With G0W0@ωB97X-D3(BJ)//ωB97X-D3(BJ), we obtain for gaseous CH2FI (name: fluoroiodomethane) an IE of occupied level 1, numbered from the top with degenerate levels merged of 10.1 eV, an IE of occupied level 2, numbered from the top with degenerate levels merged of 12.2 eV, an IE of occupied level 3, numbered from the top with degenerate levels merged of 14.1 eV, an IE of occupied level 4, numbered from the top with degenerate levels merged of 16.5 eV, an IE of occupied level 5, numbered from the top with degenerate levels merged of 18.0 eV and an IE of occupied level 6, numbered from the top with degenerate levels merged of 18.0 eV.
With G0W0@ωB97X-D3(BJ)//ωB97X-D3(BJ), we obtain for gaseous ZnH(OEt) (name: ethoxohydridozinc) an IE of occupied level 1, numbered from the top with degenerate levels merged of 9.8 eV.
Calculations on gaseous Te(NH2) (name: amidotellurium) with G0W0@ωB97X-D3(BJ)//ωB97X-D3(BJ) (remark: not checked against measurements) yield an IE of occupied level 1, numbered from the top with degenerate levels merged of 8.1 eV, an IE of occupied level 2, numbered from the top with degenerate levels merged of 8.4 eV, an IE of occupied level 3, numbered from the top with degenerate levels merged of 8.4 eV, an IE of occupied level 4, numbered from the top with degenerate levels merged of 10.5 eV, an IE of occupied level 5, numbered from the top with degenerate levels merged of 11.6 eV and an IE of occupied level 6, numbered from the top with degenerate levels merged of 13.2 eV.
Calculations on gaseous GeOF2 (name: difluorooxogermanium) with G0W0@ωB97X-D3(BJ)//ωB97X-D3(BJ) yield an IE of occupied level 1, numbered from the top with degenerate levels merged of 12.3 eV, an IE of occupied level 2, numbered from the top with degenerate levels merged of 14.3 eV, an IE of occupied level 3, numbered from the top with degenerate levels merged of 16.4 eV, an IE of occupied level 4, numbered from the top with degenerate levels merged of 17.2 eV and an IE of occupied level 5, numbered from the top with degenerate levels merged of 17.9 eV.
With G0W0@ωB97X-D3(BJ)//ωB97X-D3(BJ), we obtain for gaseous Ge(vinyl)2 (name: divinylgermanium) an IE of occupied level 1, numbered from the top with degenerate levels merged of 8.5 eV, an IE of occupied level 2, numbered from the top with degenerate levels merged of 10.2 eV, an IE of occupied level 3, numbered from the top with degenerate levels merged of 10.4 eV, an IE of occupied level 4, numbered from the top with degenerate levels merged of 10.7 eV, an IE of occupied level 5, numbered from the top with degenerate levels merged of 13.6 eV and an IE of occupied level 6, numbered from the top with degenerate levels merged of 13.7 eV.
With G0W0@ωB97X-D3(BJ)//ωB97X-D3(BJ), we obtain for gaseous NbCl5(NHMe2) (name: pentachloro(dimethylamine)niobium) (remark: not checked against measurements) an IE of occupied level 1, numbered from the top with degenerate levels merged of 10.6 eV, an IE of occupied level 2, numbered from the top with degenerate levels merged of 11.2 eV, an IE of occupied level 3, numbered from the top with degenerate levels merged of 11.2 eV, an IE of occupied level 4, numbered from the top with degenerate levels merged of 12.2 eV, an IE of occupied level 5, numbered from the top with degenerate levels merged of 12.5 eV and an IE of occupied level 6, numbered from the top with degenerate levels merged of 13.1 eV.
Calculations on gaseous SnMe(SiH3) (name: methyl(silyl)tin) with G0W0@ωB97X-D3(BJ)//ωB97X-D3(BJ) yield an IE of occupied level 1, numbered from the top with degenerate levels merged of 8.1 eV.
With G0W0@ωB97X-D3(BJ)//ωB97X-D3(BJ), we obtain for gaseous SiCl4(PMe3) (name: tetrachloro(trimethylphosphine)silicon) an IE of occupied level 1, numbered from the top with degenerate levels merged of 9.7 eV, an IE of occupied level 2, numbered from the top with degenerate levels merged of 10.5 eV, an IE of occupied level 3, numbered from the top with degenerate levels merged of 11.3 eV, an IE of occupied level 4, numbered from the top with degenerate levels merged of 12.1 eV, an IE of occupied level 5, numbered from the top with degenerate levels merged of 13.0 eV and an IE of occupied level 6, numbered from the top with degenerate levels merged of 13.8 eV.
Calculations on gaseous MoH2F4 (name: tetrafluorodihydridomolybdenum) with G0W0@ωB97X-D3(BJ)//ωB97X-D3(BJ) (remark: not checked against measurements) yield an IE of occupied level 1, numbered from the top with degenerate levels merged of 12.0 eV, an IE of occupied level 2, numbered from the top with degenerate levels merged of 14.5 eV, an IE of occupied level 3, numbered from the top with degenerate levels merged of 15.2 eV, an IE of occupied level 4, numbered from the top with degenerate levels merged of 15.4 eV, an IE of occupied level 5, numbered from the top with degenerate levels merged of 15.7 eV and an IE of occupied level 6, numbered from the top with degenerate levels merged of 16.0 eV.
With G0W0@ωB97X-D3(BJ)//ωB97X-D3(BJ), we obtain for gaseous AlMe2(CH2Ph) (name: (benzyl)dimethylaluminium) an IE of occupied level 1, numbered from the top with degenerate levels merged of 8.2 eV.
With G0W0@ωB97X-D3(BJ)//ωB97X-D3(BJ), we obtain for gaseous CoI(CO)2 (name: dicarbonyliodocobalt) (remark: not checked against measurements) an IE of occupied level 1, numbered from the top with degenerate levels merged of 8.6 eV, an IE of occupied level 2, numbered from the top with degenerate levels merged of 8.9 eV, an IE of occupied level 3, numbered from the top with degenerate levels merged of 8.9 eV, an IE of occupied level 4, numbered from the top with degenerate levels merged of 9.0 eV, an IE of occupied level 5, numbered from the top with degenerate levels merged of 9.4 eV and an IE of occupied level 6, numbered from the top with degenerate levels merged of 9.6 eV.
Calculations on gaseous Si(OH)3(OMe) (name: trihydroxy(methoxy)silane) with G0W0@ωB97X-D3(BJ)//ωB97X-D3(BJ) yield an IE of occupied level 1, numbered from the top with degenerate levels merged of 11.3 eV, an IE of occupied level 2, numbered from the top with degenerate levels merged of 11.9 eV, an IE of occupied level 3, numbered from the top with degenerate levels merged of 12.2 eV, an IE of occupied level 4, numbered from the top with degenerate levels merged of 13.0 eV, an IE of occupied level 5, numbered from the top with degenerate levels merged of 13.7 eV and an IE of occupied level 6, numbered from the top with degenerate levels merged of 14.3 eV.
With G0W0@ωB97X-D3(BJ)//ωB97X-D3(BJ), we obtain for gaseous MgBr(NH2) (name: amidobromomagnesium) an IE of occupied level 1, numbered from the top with degenerate levels merged of 9.3 eV.
Calculations on gaseous NbCl4(SMe) (name: tetrachloro(methanethiolato)niobium) with G0W0@ωB97X-D3(BJ)//ωB97X-D3(BJ) (remark: not checked against measurements) yield an IE of occupied level 1, numbered from the top with degenerate levels merged of 10.0 eV, an IE of occupied level 2, numbered from the top with degenerate levels merged of 10.7 eV, an IE of occupied level 3, numbered from the top with degenerate levels merged of 11.3 eV, an IE of occupied level 4, numbered from the top with degenerate levels merged of 11.6 eV, an IE of occupied level 5, numbered from the top with degenerate levels merged of 12.3 eV and an IE of occupied level 6, numbered from the top with degenerate levels merged of 12.5 eV.
Calculations on gaseous FeH(CO)2 (name: dicarbonylhydridoiron) with G0W0@ωB97X-D3(BJ)//ωB97X-D3(BJ) (remark: not checked against measurements; a ground state's spin is unsure) yield an IE of occupied level 1, numbered from the top with degenerate levels merged of 7.6 eV, an IE of occupied level 2, numbered from the top with degenerate levels merged of 8.0 eV, an IE of occupied level 3, numbered from the top with degenerate levels merged of 8.5 eV, an IE of occupied level 4, numbered from the top with degenerate levels merged of 9.8 eV, an IE of occupied level 5, numbered from the top with degenerate levels merged of 9.8 eV and an IE of occupied level 6, numbered from the top with degenerate levels merged of 10.2 eV.
Calculations on gaseous HfCl3(OMe) (name: trichloro(methoxo)hafnium) with G0W0@ωB97X-D3(BJ)//ωB97X-D3(BJ) (remark: not checked against measurements) yield an IE of occupied level 1, numbered from the top with degenerate levels merged of 11.6 eV, an IE of occupied level 2, numbered from the top with degenerate levels merged of 11.7 eV, an IE of occupied level 3, numbered from the top with degenerate levels merged of 12.3 eV, an IE of occupied level 4, numbered from the top with degenerate levels merged of 12.4 eV, an IE of occupied level 5, numbered from the top with degenerate levels merged of 12.7 eV and an IE of occupied level 6, numbered from the top with degenerate levels merged of 13.1 eV.
With G0W0@ωB97X-D3(BJ)//ωB97X-D3(BJ), we obtain for gaseous dioxane (name: 1,4-dioxane) an IE of occupied level 1, numbered from the top with degenerate levels merged of 9.6 eV, an IE of occupied level 2, numbered from the top with degenerate levels merged of 10.9 eV, an IE of occupied level 3, numbered from the top with degenerate levels merged of 11.5 eV, an IE of occupied level 4, numbered from the top with degenerate levels merged of 13.2 eV, an IE of occupied level 5, numbered from the top with degenerate levels merged of 13.3 eV and an IE of occupied level 6, numbered from the top with degenerate levels merged of 13.3 eV.
With G0W0@ωB97X-D3(BJ)//ωB97X-D3(BJ), we obtain for gaseous CS2 (name: carbon disulfide) an IE of occupied level 1, numbered from the top with degenerate levels merged of 10.1 eV, an IE of occupied level 2, numbered from the top with degenerate levels merged of 13.5 eV, an IE of occupied level 3, numbered from the top with degenerate levels merged of 14.7 eV and an IE of occupied level 4, numbered from the top with degenerate levels merged of 16.8 eV.
With G0W0@ωB97X-D3(BJ)//ωB97X-D3(BJ), we obtain for gaseous MoO2(NEt2) (name: (diethylamido)dioxomolybdenum) (remark: not checked against measurements) an IE of occupied level 1, numbered from the top with degenerate levels merged of 8.4 eV, an IE of occupied level 2, numbered from the top with degenerate levels merged of 9.7 eV, an IE of occupied level 3, numbered from the top with degenerate levels merged of 10.6 eV, an IE of occupied level 4, numbered from the top with degenerate levels merged of 11.0 eV, an IE of occupied level 5, numbered from the top with degenerate levels merged of 11.9 eV and an IE of occupied level 6, numbered from the top with degenerate levels merged of 12.7 eV.
Calculations on gaseous Al(SH) (name: (sulfanyl)aluminium) with G0W0@ωB97X-D3(BJ)//ωB97X-D3(BJ) yield an IE of occupied level 1, numbered from the top with degenerate levels merged of 8.7 eV.
Calculations on gaseous V(SMe)4 (name: tetrakis(methanethiolato)vanadium) with G0W0@ωB97X-D3(BJ)//ωB97X-D3(BJ) (remark: not checked against measurements) yield an IE of occupied level 1, numbered from the top with degenerate levels merged of 8.5 eV, an IE of occupied level 2, numbered from the top with degenerate levels merged of 8.6 eV, an IE of occupied level 3, numbered from the top with degenerate levels merged of 9.3 eV, an IE of occupied level 4, numbered from the top with degenerate levels merged of 9.8 eV, an IE of occupied level 5, numbered from the top with degenerate levels merged of 9.9 eV and an IE of occupied level 6, numbered from the top with degenerate levels merged of 10.0 eV.
Calculations on gaseous Hf(SiH3)Cl3 (name: trichloro(silyl)hafnium) with G0W0@ωB97X-D3(BJ)//ωB97X-D3(BJ) (remark: not checked against measurements) yield an IE of occupied level 1, numbered from the top with degenerate levels merged of 9.8 eV, an IE of occupied level 2, numbered from the top with degenerate levels merged of 12.2 eV, an IE of occupied level 3, numbered from the top with degenerate levels merged of 12.3 eV, an IE of occupied level 4, numbered from the top with degenerate levels merged of 12.7 eV, an IE of occupied level 5, numbered from the top with degenerate levels merged of 12.7 eV and an IE of occupied level 6, numbered from the top with degenerate levels merged of 13.0 eV.
Calculations on gaseous Bi(OH)3 (name: trihydroxobismuth) with G0W0@ωB97X-D3(BJ)//ωB97X-D3(BJ) yield an IE of occupied level 1, numbered from the top with degenerate levels merged of 10.7 eV.
With G0W0@ωB97X-D3(BJ)//ωB97X-D3(BJ), we obtain for gaseous Mg(SiMe3)Cl (name: chloro(trimethylsilyl)magnesium) an IE of occupied level 1, numbered from the top with degenerate levels merged of 8.7 eV.